Computed values

S adsorbed on clean Ni(100), coverage 12.5 nm⁻² (lateral cell area of 0.96 nm²) was studied in r2SCAN+rVV10 (remark: a rebuilt layer, which a real surface needn't reach; from a provisional projection; this coverage is unstable against its neighbours, or a lower structure was missed), where its back-bond strength as mean ICOHP before modification, Ni–Ni bonds that stay intact at surface Ni bonding to 2 added S equals -1.10 eV and its avg. ICOHP (Ni–Ni back bonds, intact), after modification, surface Ni bound to 2 added S equals -0.90 eV.

initially clean NiAl(110) after adsorption of 1.1 S atoms per nm² (lateral cell area of 0.92 nm²) was studied in r2SCAN+rVV10 (remark: from a provisional projection), where its back-bond strength as mean ICOHP before modification, Al–Ni bonds that stay intact at surface Al bonding to 1 added S equals -1.42 eV and its avg. ICOHP (Al–Ni back bonds, intact), after modification, surface Al bound to 1 added S equals -1.22 eV.